Calculated properties

4H-SiC (space group P6<sub>3</sub>mc), C vacancy, 4H polytype, charge -2, on the C site with 4 Si at 1.89 Å; DFT-r2SCAN (remark: such values missed their lab check; the frozen core may make Si's shifts 10 to 20% too large); initial-state chemical shift of the silicon 2p binding energy for one atom 1.2 Å from the centre of the defect, referenced to the perfect lattice -0.93 eV; initial-state chemical shift of the silicon 2p binding energy for one atom 1.8 Å from the centre of the defect, referenced to the perfect lattice -1.33 eV; initial-state chemical shift of the Si 2p binding energy with respect to the defect-free host, averaged over 2 atoms located 1.9 Å from the center of the defect -1.37 eV; initial-state chemical shift of the silicon 2p binding energy for one atom 3.2 Å from the centre of the defect, referenced to the perfect lattice -0.92 eV
Si, complex of Au on a lattice site and In on a lattice site, charge -2; DFT-r2SCAN (remark: such values missed their lab check; one k-point can split like atoms by about 0.3 eV; the frozen core may make Si's shifts 10 to 20% too large); initial-state chemical shift of the Si 2p binding energy with respect to the defect-free host, averaged over 3 atoms located 4.6 Å from the center of the defect -0.51 eV; initial-state chemical shift of the Si 2p binding energy with respect to the defect-free host, averaged over 3 atoms located 5.1 Å from the center of the defect -0.36 eV
β-Si<sub>3</sub>N<sub>4</sub> (space group P6<sub>3</sub>/m), complex of a P-for-Si substitution and H at an interstitial site, charge -2; DFT-r2SCAN (remark: such values missed their lab check; the frozen core may make Si's shifts 10 to 20% too large); initial-state chemical shift of the silicon 2p binding energy for one atom 3.2 Å from the centre of the defect, referenced to the perfect lattice -1.02 eV; initial-state chemical shift of the silicon 2p binding energy for one atom 3.4 Å from the centre of the defect, referenced to the perfect lattice -1.06 eV